Computed values

According to r2SCAN, KNb8O14 (Pbam) has a formation energy of -2.7 eV per atom.
At the r2SCAN level, LiLa$_2$Ir$_4$Ge$_3$ (P$\bar{4}$m2, #115) shows a formation energy of -0.8 eV per atom.
At the r2SCAN level, AcBeNpN3 (P21/m) shows a formation energy of -1.4 eV per atom.
According to r2SCAN, PdGaTeO$_6$ (C2/c, #15) has a formation energy of -1.1 eV per atom.
At the r2SCAN level, WPd8 (I4/mmm) shows a formation energy of -0.1 eV per atom.
According to r2SCAN, vanadium-gallium (P4/mmm, #123) has a formation energy of -0.2 eV per atom.
At the r2SCAN+rVV10 level, Ag$_2$HgGeSe$_3$S (Cm, #8) shows a formation energy of -0.2 eV per atom.
According to r2SCAN+rVV10, La$_2$SbP (R$\bar{3}$m, #166) has a formation energy of -1.6 eV per atom.